MACE-MPA-0 (machine-learned potential) gives the (11-20) surface of Sc4PtNi3 (space group R-3m, #166) (6.7 Å thick) a surface energy γ of 1.18 J/m^2.

HISS gives Mn substituting for Zn (site 1 of 2) in ZnAs2 (space group P21/c) (1 in 8) a computed maximum gap around the Fermi energy of 0.890 eV, a computed occupied-unoccupied gap of 0.890 eV, a net spin magnetisation per cell of 5 Bohr magnetons and a largest local spin magnetic moment μ_spin of 4.433 Bohr magnetons. When undoped ZnAs2 (P21/c) is measured, the band gap is 0.9 eV (298 K).